## a-Ga-Zn-O (cation ratio Ga:Zn = 2:1), Ga atom (bonded to 5 O; 2.54 Å from the defect) at interstitial H (charge -1; as a hydroxyl; nearest metals Zn at 2.2 Å, Zn at 2.5 Å, Ga at 2.5 Å, Ga at 2.7 Å and Ga at 2.7 Å)
DFT (r2SCAN) results
remark: not checked against measurements; a learned potential made the glass; the structure isn't a minimum in HSE06; metals trap two of the electrons; includes a lasting rearrangement of the glass; without the cell's charged background, about 0.2 eV higher per unit of positive charge; with the core hole its sign may differ
initial-state Ga 1s core-level binding energy shift relative to the Ga average in the defect-free film: -0.05 eV
change in the atom's initial-state Ga 1s binding energy on introducing the defect: -0.22 eV

## a-In-Ga-O (cation ratio In:Ga = 2:1), Ga atom (bonded to 5 O; 3.65 Å from the defect) at interstitial H (charge +1; as a hydroxyl; nearest metals In at 2.6 Å, In at 2.8 Å, In at 2.8 Å, Ga at 3.3 Å and In at 3.6 Å)
DFT (r2SCAN) results
remark: not checked against measurements; a learned potential made the glass; without the cell's charged background, about 0.2 eV higher per unit of positive charge; with the core hole its sign may differ
initial-state Ga 1s core-level binding energy shift relative to the Ga average in the defect-free film: -0.23 eV
change in the atom's initial-state Ga 1s binding energy on introducing the defect: 0.20 eV

## a-Ga-Zn-O (cation ratio Ga:Zn = 5:1), Ga atom (neighbours O at 1.84, 1.84 and 1.87 Å; H at 1.60 Å; nearest metal Zn at 2.97 Å; 1.6 Å from the defect) at an O vacancy holding one H (charge +1; as H on metal; the missing O was bonded to 3 Ga; nearest metals Ga at 1.9 Å, Ga at 2.0 Å, Ga at 2.3 Å, Ga at 3.4 Å and Ga at 3.4 Å)
DFT (r2SCAN) results
remark: not checked against measurements; a learned potential made the glass; without the cell's charged background, about 0.2 eV higher per unit of positive charge; with the core hole its sign may differ
initial-state Ga 1s core-level binding energy shift relative to the Ga average in the defect-free film: 0.45 eV
change in the atom's initial-state Ga 1s binding energy on introducing the defect: 0.43 eV

## a-Ga-Zn-O (cation ratio Ga:Zn = 1:2), Ga atom (bonded to 4 O; 3.26 Å from the defect) at interstitial H (charge -1; as H on metal; nearest metals Zn at 1.6 Å, Zn at 1.7 Å, Zn at 2.9 Å, Zn at 3.1 Å and Ga at 3.2 Å)
DFT (r2SCAN) results
remark: not checked against measurements; a learned potential made the glass; usually not the lowest form at this charge; without the cell's charged background, about 0.2 eV higher per unit of positive charge; with the core hole its sign may differ
initial-state Ga 1s core-level binding energy shift relative to the Ga average in the defect-free film: 0.31 eV
change in the atom's initial-state Ga 1s binding energy on introducing the defect: 0.10 eV